crystal & space group & functional & result \\
\hline
K2Li2TiSe4 & C222 & PBEsol & cell volume per atom 26.2 Å^3/atom \\
ordered Ge0.5Si0.5O2 & Cmmm & PET-OMAD-S (machine-learned potential) & VRH shear modulus G 164.9 GPa; E_VRH 408.0 GPa; VRH Poisson's ratio 0.237; longitudinal wave velocity of the polycrystalline aggregate 9.506 km s⁻¹; shear sound speed (polycrystalline) 5.584 km s⁻¹; Debye characteristic temperature from elastic data 898.9 K \\